First-principles data

Within optB88-vdW, Se$_{Mo}^{0}$ in NbMoS$_2$Se$_2$ (P$\bar{6}$m2) (24-atom host supercell) is found to have a density of states N(E) averaged over approximately E$_F$ ± 0.4 eV of 0.569 states/eV per atom.
Within LDA, cubic Laves phase SrIr$_2$ is found to have a density of states N(E) averaged over approximately E$_F$ ± 0.4 eV of 1.016 states/eV per atom.
Within revPBE, C$_{i}^{0}$ in δ-MoN (P6$_3$mc) (32-atom host supercell) is found to have a density of states N(E) averaged over approximately E$_F$ ± 0.4 eV of 0.419 states/eV per atom.
Ga$_{Pt}$ in PtPd$_2$ intermetallic (P$\bar{3}$m1) (1-in-9 replacement) was studied in PBEsol (remark: doubtful), where its density of states N(E) averaged over approximately E$_F$ ± 0.4 eV equals 1.348 states/eV per atom.
In$_{Sn}$ in niobium tin sulfide (NbSnS$_2$) (P6$_3$/mmc) (1-in-8 replacement) was studied in WC, where its density of states N(E) averaged over approximately E$_F$ ± 0.4 eV equals 0.380 states/eV per atom.
Within BLYP, Nb3B4 (Immm) (under -2% of biaxial strain in the (001) plane) is found to have a density of states N(E) averaged over approximately E$_F$ ± 0.4 eV of 0.298 states/eV per atom.
Within r2SCAN+rVV10, a neutral W-on-Nb antisite in NbWSe4 (Pmmn) (24-atom cell) (remark: doubtful) is found to have a density of states N(E) averaged over approximately E$_F$ ± 0.4 eV of 0.360 states/eV per atom.
magnesium copper zirconium carbide (MgCu$_2$ZrC$_2$) (P4/mmm) was studied in r2SCAN, where its density of states N(E) averaged over approximately E$_F$ ± 0.4 eV equals 0.455 states/eV per atom.
Within PBE, Pd substituting for Ag in Ta6AuAg (Pm-3) (1 in 4) (remark: doubtful) is found to have a density of states N(E) averaged over approximately E$_F$ ± 0.4 eV of 1.057 states/eV per atom.
Within PBEsol, ordered Hf$_{0.8}$Zr$_{0.2}$C (Immm) is found to have a density of states N(E) averaged over approximately E$_F$ ± 0.4 eV of 0.152 states/eV per atom.
Va$_{Si}^{0}$ in FeB-type HfSi (32-atom host supercell) was studied in RPBE, where its density of states N(E) averaged over approximately E$_F$ ± 0.4 eV equals 0.412 states/eV per atom.
Within AM05, Hf$_{Zr}$ in zirconium tantalum silicide (ZrTaSi$_2$) (R$\bar{3}$m) (1-in-7 replacement) is found to have a density of states N(E) averaged over approximately E$_F$ ± 0.4 eV of 0.510 states/eV per atom.